r2SCAN+SOC run on InSn2Br5 (I4/mcm), electrons finished: Seebeck coefficient S at T = 300 K and doping concentration 1e+18 cm⁻³ = -493 uV/K, Seebeck coefficient S at T = 300 K and doping concentration 1e+19 cm⁻³ = -296 uV/K, Seebeck coefficient S at T = 300 K and doping concentration 1e+20 cm⁻³ = -107 uV/K, Seebeck coefficient S at T = 300 K and doping concentration 1e+21 cm⁻³ = -42 uV/K
r2SCAN+SOC run on Tm2Si2O7 (C2/m), electrons finished: Seebeck coefficient S at T = 300 K and doping concentration 1e+18 cm⁻³ = -404 uV/K, Seebeck coefficient S at T = 300 K and doping concentration 1e+19 cm⁻³ = -213 uV/K, Seebeck coefficient S at T = 300 K and doping concentration 1e+20 cm⁻³ = -69 uV/K
r2SCAN+SOC run on ZrW₂O₈ (P3̄m1, no. 164), hole carriers finished: Seebeck coefficient S at T = 300 K and doping concentration 1e+18 cm⁻³ = 787 uV/K, Seebeck coefficient S at T = 300 K and doping concentration 1e+19 cm⁻³ = 588 uV/K, Seebeck coefficient S at T = 300 K and doping concentration 1e+20 cm⁻³ = 390 uV/K, Seebeck coefficient S at T = 300 K and doping concentration 1e+21 cm⁻³ = 196 uV/K
r2SCAN+SOC run on Heusler Fe₂VAl, electrons in the conduction band (remark: The undoped crystal's own electrons and holes change the coefficient by 10 μV/K or more up to 10¹⁹ per cm³ at 300 K, up to 10²⁰ at 600 K and up to 10²⁰ at 900 K, and the second set's often at heavier doping and lower temperature too. Those values hang on the gap, and on giving electrons and holes the same relaxation time) finished: Seebeck coefficient S at T = 300 K and doping concentration 1e+18 cm⁻³ = -217 uV/K, Seebeck coefficient S at T = 300 K and doping concentration 1e+19 cm⁻³ = -264 uV/K, Seebeck coefficient S at T = 300 K and doping concentration 1e+20 cm⁻³ = -111 uV/K, Seebeck coefficient S at T = 300 K and doping concentration 1e+21 cm⁻³ = -32 uV/K
HSE06+SOC run on alpha′-Ga₂S₃ (Cc, no. 9), hole carriers finished: Seebeck coefficient S at T = 300 K and doping concentration 1e+18 cm⁻³ = 599 uV/K, Seebeck coefficient S at T = 300 K and doping concentration 1e+19 cm⁻³ = 402 uV/K, Seebeck coefficient S at T = 300 K and doping concentration 1e+20 cm⁻³ = 219 uV/K, Seebeck coefficient S at T = 300 K and doping concentration 1e+21 cm⁻³ = 74 uV/K
HSE06+SOC run on SrCaZnSbP (Cmc2₁, no. 36), hole carriers finished: Seebeck coefficient S at T = 300 K and doping concentration 1e+18 cm⁻³ = 340 uV/K, Seebeck coefficient S at T = 300 K and doping concentration 1e+19 cm⁻³ = 156 uV/K, Seebeck coefficient S at T = 300 K and doping concentration 1e+20 cm⁻³ = 47 uV/K
r2SCAN+SOC run on Ta₂PdSe₂S₄ (C2/m, no. 12), electrons in the conduction band (remark: The undoped crystal's own electrons and holes change the coefficient by 10 μV/K or more up to 10²¹ per cm³ at 300 K, up to 10²¹ at 600 K and up to 10²¹ at 900 K, and the second set's often at heavier doping and lower temperature too. Those values hang on the overlap, and on giving electrons and holes the same relaxation time. r2SCAN can close a real gap. HSE06 gives these bands no gap) finished: Seebeck coefficient S at T = 300 K and doping concentration 1e+18 cm⁻³ = -20 uV/K, Seebeck coefficient S at T = 300 K and doping concentration 1e+19 cm⁻³ = -19 uV/K, Seebeck coefficient S at T = 300 K and doping concentration 1e+20 cm⁻³ = -19 uV/K, Seebeck coefficient S at T = 300 K and doping concentration 1e+21 cm⁻³ = -4 uV/K
r2SCAN+SOC run on ZnSb₂ (P2₁/c, no. 14), electrons in the conduction band (remark: The undoped crystal's own electrons and holes change the coefficient by 10 μV/K or more up to 10¹⁸ per cm³ at 600 K and up to 10¹⁹ at 900 K, and the second set's often at heavier doping and lower temperature too. Those values hang on the gap, and on giving electrons and holes the same relaxation time. r2SCAN usually makes a gap too narrow. HSE06 gives these bands a gap of 0.80 eV) finished: Seebeck coefficient S at T = 300 K and doping concentration 1e+18 cm⁻³ = -382 uV/K, Seebeck coefficient S at T = 300 K and doping concentration 1e+19 cm⁻³ = -223 uV/K, Seebeck coefficient S at T = 300 K and doping concentration 1e+20 cm⁻³ = -109 uV/K, Seebeck coefficient S at T = 300 K and doping concentration 1e+21 cm⁻³ = -29 uV/K
r2SCAN+SOC run on La₂ReO₅ (I4/m, no. 87), electrons in the conduction band (remark: The undoped crystal's own electrons and holes change the coefficient by 10 μV/K or more up to 10¹⁹ per cm³ at 900 K, and the second set's often at heavier doping and lower temperature too. Those values, of which some even have their sign reversed, hang on the gap, and on giving electrons and holes the same relaxation time. r2SCAN usually makes a gap too narrow. HSE06 gives these bands a gap of 1.98 eV) finished: Seebeck coefficient S at T = 300 K and doping concentration 1e+18 cm⁻³ = -714 uV/K, Seebeck coefficient S at T = 300 K and doping concentration 1e+19 cm⁻³ = -516 uV/K, Seebeck coefficient S at T = 300 K and doping concentration 1e+20 cm⁻³ = -319 uV/K, Seebeck coefficient S at T = 300 K and doping concentration 1e+21 cm⁻³ = -126 uV/K
HSE06+SOC run on Ag2BiScSe4 (P2/m), electrons finished: Seebeck coefficient S at T = 300 K and doping concentration 1e+18 cm⁻³ = -342 uV/K, Seebeck coefficient S at T = 300 K and doping concentration 1e+19 cm⁻³ = -197 uV/K, Seebeck coefficient S at T = 300 K and doping concentration 1e+20 cm⁻³ = -136 uV/K, Seebeck coefficient S at T = 300 K and doping concentration 1e+21 cm⁻³ = -41 uV/K
HSE06+SOC run on zircon-type LaVO₄, electrons in the conduction band finished: Seebeck coefficient S at T = 300 K and doping concentration 1e+18 cm⁻³ = -509 uV/K, Seebeck coefficient S at T = 300 K and doping concentration 1e+19 cm⁻³ = -313 uV/K, Seebeck coefficient S at T = 300 K and doping concentration 1e+20 cm⁻³ = -136 uV/K, Seebeck coefficient S at T = 300 K and doping concentration 1e+21 cm⁻³ = -36 uV/K
r2SCAN+SOC run on Li2BaMg(PO4)2 (P-3), holes finished: Seebeck coefficient S at T = 300 K and doping concentration 1e+18 cm⁻³ = 763 uV/K, Seebeck coefficient S at T = 300 K and doping concentration 1e+19 cm⁻³ = 565 uV/K, Seebeck coefficient S at T = 300 K and doping concentration 1e+20 cm⁻³ = 370 uV/K, Seebeck coefficient S at T = 300 K and doping concentration 1e+21 cm⁻³ = 191 uV/K